Q: What does PBE give for Mg₆SSe₅ (space group Cm)?
A: The CBM effective mass is 0.20 m_0.

Q: What does revPBE give for ScInN₂ (space group P3m1) (m/n superlattice, m = 2, n = 2)?
A: The CBM effective mass is 0.21 m_0.

Q: What does PBE give for HgMgSeTe (space group Pmm2)?
A: The CBM effective mass is 0.06 m_0.

Q: What does revPBE+D3(BJ) give for Al₃AsSb₂ (space group P3m1)?
A: The CBM effective mass is 0.09 m_0.

Q: What does LDA (VWN) give for h-scandium nitride (remark: doubtful: the gap is so narrow that the bands may be inverted)?
A: The CBM effective mass is 0.33 m_0.

Q: What does LDA give for GaScAs₂ (space group R3m)?
A: The CBM effective mass is 0.07 m_0.

Q: What does PBEsol give for Mg₂ZnCdTe₄ (space group P4̄m2) (m/n superlattice, m = 3, n = 3)?
A: The CBM effective mass is 0.12 m_0.

Q: What does PBE give for MgZnS₂ (space group P3m1)?
A: The CBM effective mass is 0.21 m_0.

Q: What does PW91 give for cristobalite-like germanium diselenide (space group I4̄2d)?
A: The CBM effective mass is 0.56 m_0.

Q: What does PBEsol give for PbMgSe2 (space group P63mc)?
A: The CBM effective mass is 0.66 m_0.

Q: What does GLLB-SC give for AlGaAs₂ (space group P3m1) (m/n superlattice, m = 4, n = 4)?
A: The CBM effective mass is 0.16 m_0.

Task: estimate the r²SCAN result for LiBiTiSnO₆ (space group R3) (m/n superlattice, m = 1, n = 1).
Answer: CBM effective mass 0.92 m_0